According to RPBE on rescaled r²SCAN geometries, an isolated 0.64 nm thick (100) slab of TiN [Fm-3m] (3 layers of atoms, upper face decorated with ordered chlorine adatoms (5.6 nm⁻²), J ∥ [001], T = 300 K) (remark: not checked against measurements) has a ballistic conductance per width (Fermi level shifted by -0.2 eV) of 6.73 G₀/nm, a ballistic conductance per width (Fermi level shifted by -0.1 eV) of 6.69 G₀/nm, a ballistic conductance per width (Fermi level shifted by +0.1 eV) of 6.87 G₀/nm and a ballistic conductance per width (Fermi level shifted by +0.2 eV) of 7.98 G₀/nm.

According to r²SCAN on rescaled PBEsol geometries, an isolated 1.19 nm thick (0001) slab of Co [P63/mmc] (thickness 6 ML, temperature 300 K, current direction [1-100]) (remark: not checked against measurements; a lower magnetic state may have been missed) has a ballistic conductance per width (Fermi level shifted by -0.2 eV) of 15.1 G₀/nm, a ballistic conductance per width (Fermi level shifted by -0.1 eV) of 14.4 G₀/nm, a ballistic conductance per width (Fermi level shifted by +0.1 eV) of 16.3 G₀/nm and a ballistic conductance per width (Fermi level shifted by +0.2 eV) of 17.6 G₀/nm.

At the PBEsol + non-self-consistent spin-orbit coupling on rescaled r²SCAN geometries level, an isolated 4.05 nm thick (111) slab of Au [Fm-3m] (thickness 17 ML, temperature 300 K, current direction [10-1]) (remark: not checked against measurements) shows a ballistic conductance per width (Fermi level shifted by -0.2 eV) of 45.9 G₀/nm, a ballistic conductance per width (Fermi level shifted by -0.1 eV) of 46.5 G₀/nm, a ballistic conductance per width (Fermi level shifted by +0.1 eV) of 47.3 G₀/nm and a ballistic conductance per width (Fermi level shifted by +0.2 eV) of 47.5 G₀/nm.

At the r2SCAN level, a free-standing 1.07 nm thick (100) film of Cu [Fm-3m] (6 atomic layers, with 7.8 F atoms/nm² adsorbed in an ordered layer on the top face, 300 K, current along [011]) (remark: not checked against measurements) shows a ballistic conductance per width (Fermi level shifted by -0.2 eV) of 10.1 G₀/nm, a ballistic conductance per width (Fermi level shifted by -0.1 eV) of 8.43 G₀/nm, a ballistic conductance per width (Fermi level shifted by +0.1 eV) of 9.42 G₀/nm and a ballistic conductance per width (Fermi level shifted by +0.2 eV) of 12.5 G₀/nm.

At the r2SCAN level, an isolated 0.43 nm thick (100) slab of Mo3Al [Pm-3n] (thickness: 3 atomic layers, termination: Al/Mo on each face, T = 300 K, J ∥ more conductive in-plane <100> axis) (remark: not checked against measurements; magnetic here, unlike the bulk, perhaps spuriously; functionals differ widely on its moments) shows a ballistic conductance per width of 3.76 G₀/nm, a ballistic conductance per cross-sectional area of 0.673 ×10¹⁵ S/m², a ratio to the bulk's ballistic conductance per area of 1.17, a ratio to the bulk's conductivity (at the same constant relaxation time) of 0.933 and a share of the ballistic conductance in the majority spin channel of 47 %.

At the r2SCAN level, an isolated 1.89 nm thick (111) slab of Al3Sc [Pm-3m] (8 layers of atoms, upper face decorated with ordered hydrogen adatoms (3.5 nm⁻²), J ∥ [10-1], T = 300 K) (remark: not checked against measurements) shows a ballistic conductance per width of 7.91 G₀/nm, a ballistic conductance per cross-sectional area of 0.325 ×10¹⁵ S/m², a ratio to the bulk's ballistic conductance per area of 0.568, a ratio to the bulk's conductivity (at the same constant relaxation time) of 0.332 and a ratio to the clean film's ballistic conductance (along the same crystal direction) of 0.843.

According to PBEsol on rescaled r²SCAN geometries, a free-standing 1.12 nm thick (111) film of RuAl [Pm-3m] (13 atomic layers, both faces Al-terminated, with 6.5 H atoms/nm² adsorbed in an ordered layer on the top face, 300 K, current along [1-21]) (remark: not checked against measurements) has a ballistic conductance per width of 11.4 G₀/nm, a ballistic conductance per cross-sectional area of 0.794 ×10¹⁵ S/m², a ratio to the bulk's ballistic conductance per area of 0.578, a ratio to the bulk's conductivity (at the same constant relaxation time) of 0.307 and a ratio to the clean film's ballistic conductance (along the same crystal direction) of 1.07.

At the PBEsol + non-self-consistent spin-orbit coupling on rescaled r²SCAN geometries level, a free-standing 1.88 nm thick (0001) film of TaN [P-6m2] (13 atomic layers, both faces Ta-terminated, 300 K, current along [1-100]) (remark: not checked against measurements; functionals differ widely on its moments) shows a ballistic conductance per width (Fermi level shifted by -0.2 eV) of 10.1 G₀/nm, a ballistic conductance per width (Fermi level shifted by -0.1 eV) of 9.26 G₀/nm, a ballistic conductance per width (Fermi level shifted by +0.1 eV) of 6.84 G₀/nm and a ballistic conductance per width (Fermi level shifted by +0.2 eV) of 5.67 G₀/nm.

According to PBEsol + non-self-consistent spin-orbit coupling on rescaled r²SCAN geometries, an isolated 2.28 nm thick (001) slab of TaP [I41md] (at 300 K, transport along the less conducting in-plane <100> axis, 16 atomic planes, top and bottom surfaces differ, upper one terminated by Ta) (remark: not checked against measurements; functionals differ widely on its moments) has a ballistic conductance per width of 8.30 G₀/nm, a ballistic conductance per cross-sectional area of 0.284 ×10¹⁵ S/m², a ratio to the bulk's ballistic conductance per area of 7.94 and a ratio to the bulk's conductivity (at the same constant relaxation time) of 6.19.

According to RPBE on rescaled r²SCAN geometries, an isolated 0.66 nm thick (100) slab of CoSi [P213] (12 atomic planes, Co/Si-terminated top and bottom, each cut 0.87 Å above the next Co/Si plane, 300 K, J ∥ higher-σ in-plane <100> axis) (remark: not checked against measurements; functionals differ widely on its moments; very sensitive to the Fermi level) has a ballistic conductance per width (Fermi level shifted by -0.2 eV) of 3.83 G₀/nm, a ballistic conductance per width (Fermi level shifted by -0.1 eV) of 2.53 G₀/nm, a ballistic conductance per width (Fermi level shifted by +0.1 eV) of 4.08 G₀/nm and a ballistic conductance per width (Fermi level shifted by +0.2 eV) of 3.84 G₀/nm.

At the RPBE on rescaled r²SCAN geometries level, an isolated 0.67 nm thick (110) slab of W [Im-3m] (3 layers of atoms, upper face decorated with ordered hydrogen adatoms (7 nm⁻²), J ∥ [001], T = 300 K) (remark: not checked against measurements) shows a ballistic conductance per width (Fermi level shifted by -0.2 eV) of 10.8 G₀/nm, a ballistic conductance per width (Fermi level shifted by -0.1 eV) of 9.48 G₀/nm, a ballistic conductance per width (Fermi level shifted by +0.1 eV) of 9.45 G₀/nm and a ballistic conductance per width (Fermi level shifted by +0.2 eV) of 10.3 G₀/nm.

At the PBEsol on rescaled r²SCAN geometries level, an isolated 1.08 nm thick (0001) slab of Os [P63/mmc] (thickness 5 ML, temperature 300 K, current direction [11-20]) (remark: not checked against measurements) shows a ballistic conductance per width (Fermi level shifted by -0.2 eV) of 19.8 G₀/nm, a ballistic conductance per width (Fermi level shifted by -0.1 eV) of 20.6 G₀/nm, a ballistic conductance per width (Fermi level shifted by +0.1 eV) of 22.4 G₀/nm and a ballistic conductance per width (Fermi level shifted by +0.2 eV) of 22.5 G₀/nm.

According to PBEsol on rescaled r²SCAN geometries, an isolated 1.07 nm thick (001) slab of TiSi2 [Fddd] (a < b < c setting, 5 atomic layers thick, ordered F adlayer on the top surface at 5.1 atoms/nm², T = 300 K, transport along [1-10]) (remark: not checked against measurements) has a ballistic conductance per width (Fermi level shifted by -0.2 eV) of 5.60 G₀/nm, a ballistic conductance per width (Fermi level shifted by -0.1 eV) of 4.66 G₀/nm, a ballistic conductance per width (Fermi level shifted by +0.1 eV) of 4.76 G₀/nm and a ballistic conductance per width (Fermi level shifted by +0.2 eV) of 5.86 G₀/nm.

According to r2SCAN, an isolated 0.68 nm thick (110) slab of MoSi2 [I4/mmm] (3 layers of atoms, upper face decorated with ordered hydrogen adatoms (5.6 nm⁻²), J ∥ [1-1-1], T = 300 K) (remark: not checked against measurements) has a ballistic conductance per width (Fermi level shifted by -0.2 eV) of 6.01 G₀/nm, a ballistic conductance per width (Fermi level shifted by -0.1 eV) of 3.92 G₀/nm, a ballistic conductance per width (Fermi level shifted by +0.1 eV) of 3.74 G₀/nm and a ballistic conductance per width (Fermi level shifted by +0.2 eV) of 4.73 G₀/nm.

According to PBEsol on rescaled r²SCAN geometries, an isolated 2.41 nm thick (0001) slab of WC [P-6m2] (17-atomic-layer slab, W termination on both surfaces, 300 K, current ∥ [1-100]) (remark: not checked against measurements) has a ballistic conductance per width (Fermi level shifted by -0.2 eV) of 13.9 G₀/nm, a ballistic conductance per width (Fermi level shifted by -0.1 eV) of 11.7 G₀/nm, a ballistic conductance per width (Fermi level shifted by +0.1 eV) of 9.96 G₀/nm and a ballistic conductance per width (Fermi level shifted by +0.2 eV) of 8.69 G₀/nm.

According to RPBE on rescaled PBEsol geometries, an isolated 0.42 nm thick (110) slab of Pt [Fm-3m] (thickness 3 ML, temperature 300 K, current direction [1-10]) (remark: not checked against measurements) has a ballistic conductance per width (Fermi level shifted by -0.2 eV) of 9.49 G₀/nm, a ballistic conductance per width (Fermi level shifted by -0.1 eV) of 9.86 G₀/nm, a ballistic conductance per width (Fermi level shifted by +0.1 eV) of 8.95 G₀/nm and a ballistic conductance per width (Fermi level shifted by +0.2 eV) of 8.85 G₀/nm.

At the PBEsol on rescaled r²SCAN geometries level, a free-standing 0.94 nm thick (110) film of Rh [Fm-3m] (7 atomic layers, 300 K, current along [001]) (remark: not checked against measurements; functionals differ widely on its moments) shows a ballistic conductance per width (Fermi level shifted by -0.2 eV) of 18.9 G₀/nm, a ballistic conductance per width (Fermi level shifted by -0.1 eV) of 20.1 G₀/nm, a ballistic conductance per width (Fermi level shifted by +0.1 eV) of 18.8 G₀/nm and a ballistic conductance per width (Fermi level shifted by +0.2 eV) of 18.8 G₀/nm.

At the RPBE on rescaled r²SCAN geometries level, a free-standing 0.45 nm thick (100) film of IrAl [Pm-3m] (3 atomic layers, both faces Al-terminated, 300 K, current along [011]) (remark: not checked against measurements) shows a ballistic conductance per width (Fermi level shifted by -0.2 eV) of 4.13 G₀/nm, a ballistic conductance per width (Fermi level shifted by -0.1 eV) of 4.71 G₀/nm, a ballistic conductance per width (Fermi level shifted by +0.1 eV) of 6.17 G₀/nm and a ballistic conductance per width (Fermi level shifted by +0.2 eV) of 6.44 G₀/nm.

At the r²SCAN on rescaled PBEsol geometries level, an isolated 0.8 nm thick (110) slab of CoAl [Pm-3m] (4 layers of atoms, upper face decorated with ordered nitrogen adatoms (8.9 nm⁻²), J ∥ [1-10], T = 300 K) (remark: not checked against measurements) shows a ballistic conductance per width (Fermi level shifted by -0.2 eV) of 5.37 G₀/nm, a ballistic conductance per width (Fermi level shifted by -0.1 eV) of 3.72 G₀/nm, a ballistic conductance per width (Fermi level shifted by +0.1 eV) of 4.52 G₀/nm and a ballistic conductance per width (Fermi level shifted by +0.2 eV) of 4.46 G₀/nm.

At the PBEsol on rescaled r²SCAN geometries level, an isolated 2.9 nm thick (110) slab of Mo [Im-3m] (13 layers of atoms, upper face decorated with ordered hydrogen adatoms (7.1 nm⁻²), J ∥ [001], T = 300 K) (remark: not checked against measurements) shows a ballistic conductance per width of 43.0 G₀/nm, a ballistic conductance per cross-sectional area of 1.16 ×10¹⁵ S/m², a ratio to the bulk's ballistic conductance per area of 0.883, a ratio to the bulk's conductivity (at the same constant relaxation time) of 0.728 and a ratio to the clean film's ballistic conductance (along the same crystal direction) of 0.866.

According to PBEsol on rescaled r²SCAN geometries, a free-standing 1.21 nm thick (110) film of NiAl [Pm-3m] (6 atomic layers, with 8.6 F atoms/nm² adsorbed in an ordered layer on the top face, 300 K, current along [1-10]) (remark: not checked against measurements) has a ballistic conductance per width of 14.4 G₀/nm, a ballistic conductance per cross-sectional area of 0.918 ×10¹⁵ S/m², a ratio to the bulk's ballistic conductance per area of 0.890, a ratio to the bulk's conductivity (at the same constant relaxation time) of 0.681 and a ratio to the clean film's ballistic conductance (along the same crystal direction) of 1.03.

At the PBEsol on rescaled r²SCAN geometries level, an isolated 0.39 nm thick (001) slab of WSi2 [I4/mmm] (3 atomic planes, Si termination top and bottom, bulk-truncated d_12(Si–W) = 1.29 Å, 300 K, I ∥ [010]) (remark: not checked against measurements; a lower magnetic state may have been missed) shows a ballistic conductance per width of 7.85 G₀/nm, a ballistic conductance per cross-sectional area of 1.56 ×10¹⁵ S/m², a ratio to the bulk's ballistic conductance per area of 11.5 and a ratio to the bulk's conductivity (at the same constant relaxation time) of 8.50.

According to r2SCAN, a free-standing 1.24 nm thick (110) film of RuSi [Pm-3m] (6 atomic layers, 300 K, current along [1-10]) (remark: not checked against measurements) has a ballistic conductance per width (Fermi level shifted by -0.2 eV) of 8.89 G₀/nm, a ballistic conductance per width (Fermi level shifted by -0.1 eV) of 8.53 G₀/nm, a ballistic conductance per width (Fermi level shifted by +0.1 eV) of 7.19 G₀/nm and a ballistic conductance per width (Fermi level shifted by +0.2 eV) of 6.79 G₀/nm.

According to r2SCAN, an isolated 0.92 nm thick (100) slab of ZrN [Fm-3m] (thickness 4 ML, temperature 300 K, current direction [011]) (remark: not checked against measurements) has a ballistic conductance per width (Fermi level shifted by -0.2 eV) of 11.1 G₀/nm, a ballistic conductance per width (Fermi level shifted by -0.1 eV) of 12.0 G₀/nm, a ballistic conductance per width (Fermi level shifted by +0.1 eV) of 13.2 G₀/nm and a ballistic conductance per width (Fermi level shifted by +0.2 eV) of 13.9 G₀/nm.